* ZrGe2N4 [R3m], Al substituting for Ge (3-fold site), 1 in 8: DFT-HSE06 (remark: doubtful: the moment doesn't fit the electron count, so bands are partly filled on this k-mesh) theoretical largest energy gap near the Fermi level 2.460 eV, theoretical energy gap between occupied and unoccupied states 0.000 eV, total magnetization of the cell 0.750 μB, largest single-site spin moment (m_max) 0.058 μB
* ordered MoSe1.5Te0.5 [No. 160], neutral vacant Mo site (next to 6 Se), 24-atom cell: N12 (remark: doubtful: the moment doesn't fit the electron count, so bands are partly filled on this k-mesh) total magnetization of the cell 1.505 μB, largest single-site spin moment (m_max) 0.207 μB
* namansilite (NaMnSi2O6), substitutional Pt on the Mn site, 1 in 4: DD-r²SCANH (remark: doubtful) theoretical largest energy gap near the Fermi level 2.872 eV, theoretical energy gap between occupied and unoccupied states 2.872 eV
* Cd2ZnSeTe2 [No. 8], substitutional As on the Se site, 1 in 6: DFT-PBEsol energy of substitution 1.7 eV